First-principles data

rev-vdW-DF2 run on bare tetragonal SrTiO3(001), TiO2-ended, ordered monolayer of the alcohol C4H10O (R-OH → RO* + H*, R = butyl, H* on a surface anion), 3.3 molecules per nm², 1 per cell (remark: this kind of calculation missed its lab check) finished: d_SAM (top uncoated-surface atom to top adsorbate atom, excl. H) = 3.8 Å
r²SCAN + T-matrix and Boltzmann transport run on ZnInGaO4 (R3m), F incorporated on the O sublattice (F_O), ordered model, (1 Ga + 3 Zn)-coordinated O site, charge +1, no free-carrier scattering, 1e20 defects/cm³ (remark: this method missed its lab check on dopants that give free carriers; the real, disordered material conducts heat much less well) finished: average inverse relaxation time for phonon-defect scattering at 1.5 THz (mass term only) = 0.00096 ns⁻¹
HISS run on O vacancy with added H near the amorphous La2O3/amorphous SiO2 interface, 6.0 Å into the amorphous SiO2 from interface 1 (remark: one site in one model; not checked against measurements) finished: binding energy E_b referenced to an isolated H atom, positive for a bound state, with the defect charge unchanged at 0 = 1.57 eV
r²SCAN+rVV10//rev-vdW-DF2 run on the reaction Si3H8* → SiH3SiHSiH3* + H* on Ru/Si-terminated CsCl-type RuSi(110) precovered with 2.1 tmm per nm², 0.97 nm² cell, tmm: trimethylenemethane (remark: not checked against measurements; an adsorbate has partly split; it may split as it lands; the surface itself rearranges; a bond is so stretched that an adsorbate may be little more than its pieces; the layer rearranges into a higher form than its reference, and a lower one may exist) finished: ΔE_rxn (species adsorbed separately) = 0.54 eV
HSE06 on r²SCAN+rVV10 geometries run on Li-Ta co-doped wurtzite GaN with 12.5% Li and 12.5% Ta on the cation sites, stress-free, one quasi-random Ga36Li6Ta6N48 cell, uniform polarization reversal through the layered hexagonal structure (remark: not checked against measurements) finished: barrier height for polarization switching = 211.0 meV per formula unit
ωB97M-V/SMD//B3LYP-D4 run on cleavage of the B–O bond in the borosilicate glass model cluster BF2–OSi(OH)3 by aqueous H3PO4 in the presence of H3O⁺, 3 further explicit waters, etchant at 1 mol/L, its parts already together, associative path (remark: this method missed its lab check; the change with temperature is unreliable) finished: activation free energy at 80 °C (largest rise from the reactants or any earlier minimum) = 50.6 kJ mol⁻¹, log10 of the reaction rate per bond in 1/s from the Eyring equation at 80 °C with the preassociated etchant complex at 1 M = 5.4, activation free energy at 160 °C (largest rise from the reactants or any earlier minimum) = 68.2 kJ mol⁻¹, log10 of the reaction rate per bond in 1/s from the Eyring equation at 160 °C with the preassociated etchant complex at 1 M = 4.7
r2SCAN run on ZrSiO4 (I4_1/amd), Hf incorporated on the Si sublattice (Hf_Si) (remark: this charge state isn't settled) finished: shortest Hf–O separation, defect charge +3 = 1.91 Å, hafnium displacement from the lattice site in the +3 charge state = 1.45 Å, shortest Hf–O separation, defect charge 0 = 1.88 Å, hafnium displacement from the lattice site in the 0 charge state = 0.00 Å
DD-r²SCAN run on monoclinic HfO2 (P2_1/c), Cu interstitial paired with S incorporated on the O sublattice (Cu_i–S_O), in its lowest form at each charge (remark: not checked against measurements) finished: transition level ε(2+/+) measured from the VBM = 2.69 eV, shift per unit pressure of the (+2/+1) defect level measured from the valence band edge, E_T − E_V = -23 meV/GPa, pressure derivative of the (+2/+1) level depth below the conduction-band minimum = 30 meV/GPa